| compound | symmetry | case | functional | remark | result |
|---|---|---|---|---|---|
| cubic Co-Al compound CoAl | Pm-3m | one Br atom captured by the Co monovacancy, Br coordinated by 8 Al and 6 Co | r²SCAN+rVV10 on rescaled r²SCAN geometries | not checked against measurements; run without spin, though r2SCAN would give the crystal moments; the small cell strains the interstitial, raising its energy | binding energy of interstitial Br to the vacancy (positive if they attract, without zero-point energy) 5.51 eV; binding energy of interstitial Br to the vacancy (positive if they attract, with zero-point energy from r2SCAN) 5.53 eV |
| Sn_Ga near the a-HfO2/a-InGa3Zn2O8 interface | - | 6.3 Å into the amorphous InGa3Zn2O8 from interface 1, at a site bonded to 5 O, Fermi level at the VBM of amorphous InGa3Zn2O8, against grey Sn and α-Ga | r2SCAN | one site in one model; not checked against measurements | formation energy (charge +1) -0.60 eV |
| CH2CHCHC* dissociation to CHCHCHC* + H* at the (100) surface of rhodium | - | - | r²SCAN+rVV10//rev-vdW-DF2 | the same calculation in rev-vdW-DF2 missed its lab check | activation barrier from the adsorbed reactant 0.35 eV |
| bare Cu(100) | - | ordered monolayer of the carboxylic acid C7H5F9O2 (R-COOH → RCOO* + ½ H2, R = 1H,1H,2H,2H-perfluorohexyl), 3.16 molecules per nm², 1 per cell | rev-vdW-DF2 | - | number of gauche bonds in the tails 0 per cell; mean number of bonds to the surface 3 per molecule; mean bond length from the molecule's O to the surface's Cu 2.08 Å |
| AlN(0001), with three F for every four top Al atoms, after adsorbing 4.0 HF per nm² | - | removal of one surface atom as NH3(g), 1.00 nm² cell | HSE06//r²SCAN+rVV10 | not checked against measurements; a rebuilt layer, which a real surface needn't reach; an upper bound; the polar slab has an unscreened field | removal energy (at the easiest site found, with any ligands taken from the surface) 2.47 eV |
| hafnium zirconium oxide HfZrO4 | Pc | F-F pair (FO–FO), polar orthorhombic phase, Hf and Zr in alternate (001) planes, charge -1, spin 1/2, on the O site with 1 Hf and 2 Zr at a mean 2.11 Å and the O site with 1 Hf and 2 Zr at a mean 2.11 Å, about C1 symmetry, nucleus: O with 2 Hf at 2.12 to 2.23 Å and 2 Zr at 2.12 to 2.26 Å, 3.85 Å from the atom with the most spin | r²SCAN on HSE06 geometries | this charge is never the stable one | quadrupole coupling eQVzz/h of ¹⁷O -1.58 MHz; net spin on the atom (in its Voronoi cell) 0.059 electrons |
| In-Ga-Zn oxide (amorphous, 1:4:1 metal atomic ratio) | - | In atom (bonded to 5 O at 2.08 to 2.34 Å), sample 4, generated by quenching, no defect introduced | LAK on r²SCAN geometries | such values missed their lab check, which had only other elements; a learned potential made the glass | quadrupole coupling C_Q of ¹¹⁵In -256 MHz |
| amorphous InGaZnO4 with a low mass density of 5.53 g cm⁻³ | - | O atom (neighbours Zn at 1.87 Å (which has 4 O), In at 2.03 Å (4 O), In at 2.08 Å (5 O)), quenched sample no. 6, free of defects, convolved with a 1 eV broadening function, energies calibrated on the observed peak of ZnO | r²SCAN with a full core hole | not checked against measurements; a learned potential made the glass | peak cross-section of the O K-edge absorption (1st of 4 peaks) 0.92 Mb; peak cross-section of the O K-edge absorption (2nd of 4 peaks) 0.79 Mb; peak cross-section of the O K-edge absorption (3rd of 4 peaks) 0.46 Mb; peak cross-section of the O K-edge absorption (4th of 4 peaks) 0.40 Mb |
| zinc-doped SiGe (F-43m) with a dopant concentration of 3.7×10²⁰ atoms/cm³ (1.56% of the silicon replaced) | - | ordered alloy, neutral dopants in a periodic supercell, undoped r2SCAN lattice parameters, without SOC | r2SCAN | the same calculation in HSE06 missed its lab check | calculated change in the band gap (undoped host with as many holes in jellium) 0.016 eV; optical effective mass (undoped host with as many holes in jellium) 0.318 m_e; unscreened plasma energy (undoped host with as many holes in jellium) 1.78 eV |
| a-GaZnO (Ga:Zn = 1:1) | - | Zn atom (neighbours O at 1.87, 1.89 and 2.02 Å; nearest metal Zn at 2.65 Å; 2.58 Å from the defect) at interstitial H (charge +1; as a hydroxyl; nearest metals Zn at 2.2 Å, Ga at 2.3 Å, Zn at 2.4 Å, Zn at 2.6 Å and Ga at 2.6 Å) | HSE06 ΔSCF on r²SCAN geometries | not checked against measurements; a learned potential made the glass; without the cell's charged background, about 0.2 eV higher per unit of positive charge | core-level Zn 2p binding-energy shift (relative to its element's mean in the defect-free film) 0.94 eV |
| polar orthorhombic (Pca21) Hf0.5Zr0.5O2 with Sc on 6.25% of the cation sites and P on 6.25% of the cation sites | - | stress-free, one quasi-random Hf14Zr14Sc2P2O64 cell, single domain, axis 1 the long one and 3 along the polarization as counted from fluorite | PBEsol | not checked against measurements; uncertain, as one strain is very soft; linear only in small strains | piezoelectric constant d31 -0.9 pm/V; piezoelectric constant d32 -4.0 pm/V; piezoelectric constant d15 2.7 pm/V; piezoelectric constant d24 10.6 pm/V |
| 4H-SiC | P63mc | As on Si's site next to F on C's site, 4H polytype, charge +1, spin 1/2, on the hexagonal site of Si and the quasi-cubic site of C, about C1 symmetry, nucleus: C with 3 Si at 1.87 to 1.89 Å and 1 As at 2.00 Å, 4.96 Å from the atom with the most spin | DD-PBE0 on HSE06 geometries | - | isotropic ¹³C hyperfine coupling a 40.6 MHz; axial ¹³C hyperfine coupling b (A∥ = a + 2b) 4.47 MHz; net spin on the atom (in its Voronoi cell) 0.051 electrons |
| overall reaction ZrCl4(g) + 6 SiHCl3(g) = ZrSi2(s) + 4 SiCl4(g) + 6 HCl(g) | - | - | optB88-vdW//rev-vdW-DF2 | this method missed its lab check, putting depositions too far uphill | electronic reaction energy 5.60 eV; reaction free energy with each gas at 1 bar (200 °C) 4.15 eV; reaction free energy with each gas at 1 bar (300 °C) 3.87 eV; reaction free energy with each gas at 1 bar (400 °C) 3.58 eV |
| Pca2_1 Hf0.5Zr0.5O2(111) ferroelectric capacitor with Rh(111) electrodes under short-circuit boundary conditions | - | 6 cation planes thick, ordered alloy, fcc Rh strained to fit the film, abrupt single-domain model, polarization counted from cubic fluorite, with 1/2 O removed for each outermost cation at its top interface, polarized toward the top interface | PBEsol on r²SCAN+rVV10 geometries | not checked against measurements | shift of the top interface's electron barrier from the stoichiometric interface's -0.25 eV |
| cubic Ru-Al compound RuAl | Pm-3m | one I atom captured by the Ru monovacancy, I coordination: 7 Ru + 7 Al, one Al shifted from Al site to Ru site, includes vacancy creation, reference states: gaseous I2 for I, pure element for removed Ru | r2SCAN | not checked against measurements | solution energy (without zero-point energy) 3.89 eV; solution energy (with zero-point energy) 3.92 eV |
| coherent, periodic (001) multilayer of perovskite-phase SrTiO3 and CaTiO3 | - | 3/1 SL, zero-stress cell, space group 26 (Pmc2₁), pseudocubic frame, a ≤ b | PBEsol | the same calculation in PBEsol on the r2SCAN+rVV10 structure missed its lab check | optical permittivity along a 6.10; optical permittivity along b 6.10; optical permittivity along c 6.20 |
| gaseous NiPr2 | - | name: diisopropylaminyl radical | binary-encounter-Bethe (BEB) theory on G0W0 levels//ωB97X-D3(BJ) | not checked against measurements | electron energy at the peak of the ionization cross section 74 eV |
| reaction Hf(N(CH3)2)3(Cp)* → Hf(cyclo[CCHCHCHCH])(N(CH3)2)3* + H* on Hf/N-terminated HfN(100) | - | - | r²SCAN+rVV10//rev-vdW-DF2 | this method puts whole depositions too far uphill; an adsorbate's ring lies on the surface, and has nearly left its metal | reaction energy (each species adsorbed separately) -1.48 eV |
| surface reaction AlI3(ads) → AlI2(ads) + I(ads) on Al/Rh-terminated RhAl(110) initially covered with 11.9 F adatoms per nm² | - | in-plane cell area 1.01 nm² | harmonic transition-state theory on RPBE//rev-vdW-DF2 | the surface itself rearranges; the layer rearranges into a lower form than its reference; an adsorbed state may be short-lived; it may split as it lands; the layer has a lower arrangement that the search missed; the saddle has no imaginary mode on a rigid slab; counts from the reactant's rearranged layer; may include a further rebuilding of the surface; may be too fast, as any rise to the separated fragments isn't counted | log10 of the forward rate constant in s⁻¹ (200 °C) 11.4; log10 of the forward rate constant in s⁻¹ (300 °C) 11.6; log10 of the forward rate constant in s⁻¹ (400 °C) 11.7 |
| hexagonal molybdenum sulfide MoS2 | P6_3/mmc | 2H, uniaxial tensile stress along [10-10] | r²SCAN+rVV10 | - | Young's modulus (at small strain) 215 GPa |
| atomic H adsorbed on Al-terminated Al3Ta(110) precovered with 7.2 Br per nm² | - | 1.4 nm² cell | rev-vdW-DF2 | the surface itself rearranges; the layer has a lower arrangement that the search missed; may include a further rebuilding of the surface | net Bader charge on the adsorbate -0.60 e; work function change on adsorption -0.06 eV; highest harmonic wavenumber of the adsorbate 1610 cm-1 |
| a-InGaO (In:Ga = 1:5) | - | O atom (neighbours Ga at 1.96 Å (which has 4 O), Ga at 1.97 Å (4 O), In at 2.18 Å (5 O), In at 2.38 Å (6 O); 2.25 Å from the defect) at an O vacancy (charge +2; the missing O was bonded to 1 In and 2 Ga; nearest metals Ga at 2.1 Å, In at 2.3 Å, Ga at 3.1 Å, Ga at 3.5 Å and In at 3.6 Å) | r2SCAN | not checked against measurements; a learned potential made the glass; without the cell's charged background, about 0.2 eV higher per unit of positive charge; with the core hole its sign may differ | initial-state O 1s binding-energy shift (relative to its element's mean in the defect-free film) 1.49 eV; initial-state O 1s binding-energy shift (relative to the same atom without the defect) 1.59 eV |
| first intermediate in the aqueous cleavage of the Si-C bond of Si(OH)2F-CH3 (a cluster model of a low-k organosilicate) by two HF | - | 3 further explicit waters, etchant at 1 mol/L, its parts already together, associative path; at this point: adduct | B3LYP-D4/C-PCM | - | Si-C distance (bond to the leaving group) 1.867 Å |
| MoCl5 adsorbed on hydroxylated β-Ga2O3(010), with 5.8 terminal OH and 5.8 bridging OH per nm² | - | coverage 0.73 per nm², intact | r²SCAN+rVV10 | not checked against measurements; at best metastable, as a reacted form is lower in r2SCAN+rVV10; a bond of the surface opens | adsorption energy (negative if bound) -2.34 eV |
| interstitial H near the interface of nitrided SiO2 on Si(110) | - | d = 5.1 Å from interface 2 into a-SiO2, bonding: 1 O (q = +1), 1 Si (q = -1) | TASK | one site in one model; shallow levels aren't counted; its depth differs with its charge | stable charge with the Fermi level at the VBM of Si 1 e; stable charge with the Fermi level at the CBM of Si -1 e |
| a free-standing (111) film of 6 cation layers cut from polar orthorhombic (Pca21) ZrO2 | - | polar axis c, with 1 × (OH⁻ added on the positive face and H⁺ added on the negative face), doped with 1 Al for Zr and 1 interstitial H per 46 Å² cell, dopants in the outermost cation layer at the polarization's positive face | r²SCAN on r²SCAN+rVV10 geometries | not checked against measurements | solution energy (taking up corundum and H2O and giving off monoclinic ZrO2) -0.232 eV per Al |
| HfF4(100) | - | ligand transfer F* + SiCl(CH3)3 → Cl* + SiF(CH3)3, which hands Cl to a top Hf atom (originally bonded to 6 F), surface area of 1.52 nm² per cell | ωB97M-V//r²SCAN+rVV10 | not checked against measurements | energy of the most strongly bound state found (relative to the separated reactants) -1.54 eV; reaction energy (from the most strongly bound state found to the separated products) 1.38 eV |
| In-Ga-Zn oxide (amorphous, 2:1:3 metal atomic ratio) | - | O atom (bonded to 4 Zn; 3.21 Å from the defect) at an O vacancy holding one H (charge -1; as H on metal; the missing O was bonded to 3 In and 1 Zn; nearest metals In at 2.0 Å, In at 2.1 Å, Zn at 2.4 Å, Zn at 3.2 Å and Zn at 3.2 Å) | HSE06 on r²SCAN geometries | such values missed their lab check; a learned potential made the glass; it may ionize in a larger cell; metals trap two of the electrons, and in HSE06 such forms are almost never as stable as charge +1; includes a lasting rearrangement of the glass | quadrupole coupling C_Q of ¹⁷O 1.83 MHz |
| diamond cubic Si | Fd-3m | Au-Fe pair (Au_Si–Fe_i), charge 0, spin 3/2, about Cs symmetry, nucleus: Si with 3 Si at 2.34 to 2.39 Å, 1 Au at 2.47 Å and 1 Fe at 2.57 Å, 2.57 Å from the atom with the most spin, mean of 2 alike | PBEsol on HSE06 geometries | another electronic state than HSE06's; not a gapped ground state in this method; the isotropic part lacks core polarization | isotropic ²⁹Si hyperfine coupling a 5.45 MHz; axial ²⁹Si hyperfine coupling b (A∥ = a + 2b) 2.25 MHz |
| SiH2I2(ads) on clean Pd(111) | - | coverage 0.95 per nm², reacted: split into SiH (on Pd), H (on Pd) and 2 × I (on Pd), 1 Si-H and 2 I-Si bonds opened | rev-vdW-DF2 | - | shortest bond from adsorbate Si to surface Pd 2.25 Å |
| first transition state for Ti-O bond cleavage by F⁻ in the TiO2 cluster model Ti(OH)F2-OTi(OH)3 in water | - | 3 further explicit waters, etchant at 1 mol/L, a path on which the metal first binds the new group; at this point: Ti-F forms and H transfer | ωB97M-V/SMD//B3LYP-D4 | - | Ti-O Wiberg bond order (bond to the leaving group) 0.59; intrinsic atomic orbital charge on the central Ti 1.46 e; intrinsic atomic orbital charge on the leaving O -0.75 e |
| a-GaZnO (Ga:Zn = 1:2) | - | O atom (neighbours Ga at 1.84 Å (which has 4 O), Zn at 1.88 Å (4 O), Zn at 1.90 Å (4 O)), quenched sample no. 5, free of defects, convolved with a 1 eV broadening function, energies calibrated on the observed peak of ZnO | r²SCAN with half a core hole | such values missed their lab check; a learned potential made the glass | onset of the O K-edge absorption (where the cross-section reaches 0.25 Mb) 532.33 eV; centroid of the O K-edge absorption (over 528 to 548 eV) 538.95 eV; peak energy of the O K-edge absorption (1st of 4 peaks) 535.1 eV; peak energy of the O K-edge absorption (2nd of 4 peaks) 537.1 eV; peak energy of the O K-edge absorption (3rd of 4 peaks) 539.8 eV; peak energy of the O K-edge absorption (4th of 4 peaks) 546.1 eV |